Simulation summary

With scalar-relativistic r2SCAN, we obtain for a two-atom system of uncharged W and Re in free space (energy: CM frame, scattering: classical, potential: repulsive part, state: lowest found) (remark: not checked against measurements) a momentum-transfer cross section (at 100 eV) of 4.97 Å², a momentum-transfer cross section (at 300 eV) of 3.46 Å², a momentum-transfer cross section (at 1000 eV) of 2.13 Å² and a momentum-transfer cross section (at 3000 eV) of 1.27 Å².
Calculations on the F dopant at the O site of amorphous In-Ga-O with cation ratio In:Ga = 1:2 (O site, d(O–Ga) = 1.90, 1.90, 1.97 Å and d(O–In) = 2.54 Å in the defect-free cell) with DD-PBE0 (remark: a learned potential made the glass; not checked against measurements; one site in one model) yield a reaction energy of filling the O vacancy (negative if favourable) (from ½F2, charge 0 when empty and +1 when filled, Fermi level at the conduction band minimum) of -4.19 eV and a reaction energy of filling the O vacancy (negative if favourable) (from ½F2, charge +2 when empty and +1 when filled, Fermi level at the conduction band minimum) of -5.07 eV.
Calculations on breakdown of Mo(CH2CHCHCH2)3 already adsorbed on molybdenum (110) into Mo(CH2CHCHCH2)2* and CH2CHCHCH2* with optB88-vdW//rev-vdW-DF2 (remark: this method puts whole depositions too far uphill) yield a reaction energy (each species adsorbed separately) of -0.93 eV.
Calculations on the reaction AsH3(g) → AsH2* + H* (dissociative adsorption; AsH2 goes to the Si adatom and H to the Si rest atom) at an adatom and the nearest rest atom (bare Si and bare Si) on clean Si(111) 2×2 surface with Si adatoms (1.54 nm² supercell) with transition-state theory on rev-vdW-DF2//r2SCAN+rVV10 (remark: r2SCAN+rVV10 missed its lab check on barriers) yield a log10 of the rate of crossing the barrier in s⁻¹ (from the gas at 1 Torr, per free site, 400 °C) of 3.0, a log10 of the rate of crossing the barrier in s⁻¹ (from the gas at 1 Torr, per free site, 600 °C) of 2.8, a log10 of the rate of crossing the barrier in s⁻¹ (from the gas at 1 Torr, per free site, 800 °C) of 2.8 and a log10 of the rate of crossing the barrier in s⁻¹ (from the gas at 1 Torr, per free site, 1000 °C) of 2.8.
Calculations on the MoO2Br2 + SiCl4 → MoO2BrCl + SiBrCl3 ligand-exchange transition state in the gas phase (on the singlet surface) with ωB97X-D3(BJ) yield a Mo-Br distance (breaking bond) of 2.58 Å, a Mo-Br Mayer bond order (breaking bond) of 0.65, a Si-Cl distance (breaking bond) of 2.30 Å, a Si-Cl Mayer bond order (breaking bond) of 0.70, a Mo-Cl distance (forming bond) of 2.51 Å and a Mo-Cl Mayer bond order (forming bond) of 0.57.
With DFT (PBEsol), we obtain for Ti on the Ni site at the (110) twin boundary in MnP-type NiSi (1 solute atom per 0.68 nm²) (remark: not checked against measurements; the fracture surfaces are metastable) a Rice-Wang change in the work of separation per solute atom (negative if embrittling) (solute left where the cleavage finds it) of -0.12 eV.
With r2SCAN+rVV10, we obtain for nickel cluster containing 4 atoms on alpha-cristobalite SiO2(101), single silanol density 4.9 per nm² (unreacted on the surface) (remark: this method missed its lab check; may include a change of the surface itself; rests on an intact structure that is metastable against reacting with the surface; the flat form isn't level) an energy of the heaped or upright form less the flat-lying form of -0.29 eV.
Calculations on the decomposition of adsorbed SiHN(C(CH3)(NCH(CH3)2))(CH(CH3)2) to adsorbed N,N'-diisopropylacetamidinate and adsorbed SiH on Co(0001) (iPr-amd: N,N'-diisopropylacetamidinate) with harmonic transition-state theory on optB88-vdW//rev-vdW-DF2 (remark: the same calculation in rev-vdW-DF2 missed its lab check on barriers) yield a log10 of the forward rate constant in s⁻¹ (200 °C) of 9.2, a log10 of the forward rate constant in s⁻¹ (300 °C) of 9.7, a log10 of the forward rate constant in s⁻¹ (400 °C) of 10.1 and a log10 of the backward rate constant in s⁻¹ (300 °C, per site at unit coverages) of 8.6.
Calculations on the shifted (110) antiphase boundary in cubic AlAs in #216 (after a lateral shift from the ideal structure) with LDA on r2SCAN geometries (remark: not checked against measurements) yield a fault energy of 621 mJ/m².
Calculations on Ni diffusion within the Σ5 symmetric tilt grain boundary with (310) boundary plane and [001] tilt axis in fcc Al with RPBE (remark: the same calculation in r2SCAN missed its lab check) yield a segregation energy from its most stable site in bulk Al (negative if bound) of -0.79 eV.
Calculations on polar o-HfO2 with 6.25% of the cations replaced by Nd and 1.56% of the O sites left vacant as compensation (one Hf30Nd2O63 quasi-random supercell as a single-domain (111) film, equibiaxial strain of -2%, Voigt axes set with 1 on the long axis and 3 on the polarization vector counted from the fluorite structure) with DFT (PBEsol) (remark: not checked against measurements) yield an elastic constant C44 of 84 GPa, an elastic constant C55 of 79 GPa and an elastic constant C66 of 115 GPa.
Calculations on thermal ALD of NiSi2 on Si-terminated NiSi2(111) from Ni(tmeda)Cl2, then Si2H6 (doses: 10 Pa for 2 s then 100 Pa for 10 s, with 5 s purges, tmeda: tetramethylethylenediamine) with a mean-field microkinetic model on rev-vdW-DF2 (worse than guessing on published processes) (remark: this model missed its lab check; growth from the precursor alone may be false; the model has no sink for the precursor's carbon, so any that stays limits growth; some by-products' volatility is assumed; saturation is unsure, as dense layers rebuild the surface; a dose's limit may be the assumed depth at some temperatures) yield a lowest temperature of the ALD window (scanned from 50 to 400 °C) of 200 °C.
Calculations on gaseous ZrBr⁺ (triplet, cation of: zirconium monobromide) with B2GP-PLYP-D3(BJ)//ωB97X-D3(BJ) (remark: the singlet is spin-contaminated, so the true gap is probably about twice this) yield an electronic energy of the singlet relative to the triplet of 0.20 eV.
Calculations on single molybdenum atom on free-standing graphene with a divacancy whose 4 rim carbons each carry one H with rev-vdW-DF2 on r2SCAN+rVV10 geometries (remark: the same calculation in r2SCAN+rVV10 missed its lab check; a lower state that displaces an atom of the sheet isn't counted) yield a binding energy (at its deepest site, against the free atom, positive if bound) of 2.42 eV and an energy relative to an adatom on the pristine sheet (at its deepest site) of -2.07 eV.
With HSE06 on r2SCAN geometries, we obtain for a Zn atom (bonded to 4 O at 1.93 to 2.24 Å) in non-crystalline In–Ga–Zn oxide with [In]:[Ga]:[Zn] = 1:3:6 (non-defective cell, melt-quench realization 1) (remark: such values missed their lab check; a learned potential made the glass) a quadrupole coupling C_Q of ⁶⁷Zn of 36.7 MHz.
Calculations on Ti(C2H4)Cl3 on Al-terminated γ-TiAl(110) with optB88-vdW//rev-vdW-DF2 (remark: the same calculation in rev-vdW-DF2 missed its lab check) yield a formation energy (against Ti(s), CH4(g), HCl(g) and H2(g)) of -4.21 eV.